[DFT-r2SCAN] NiGe6 (space group P-3m1, no. 164): net moment = 0.00 μB/atom
[r2SCAN+U] NiZr2O5 (space group P-1, no. 2): density = 5.91 g/cm³, energy above competing phases = 62 meV/atom